DFT results

V_O–H complex near the a-Al₂O₃/bixbyite In₂O₃(001) interface, 2.4 Å inside the bixbyite In₂O₃ layer, measured from interface 1
functional: r2SCAN
remark: one site in one model; the passivant doesn't stay bonded at the defect; its depth differs with its charge; not checked against measurements
binding energy (positive if bound) relative to interstitial H 7.3 Å into the bixbyite In2O3 (Fermi level at the VBM of bixbyite In2O3): -0.05 eV
binding energy (positive if bound) relative to interstitial H 7.3 Å into the bixbyite In2O3 (Fermi level at mid-gap of bixbyite In2O3): -0.05 eV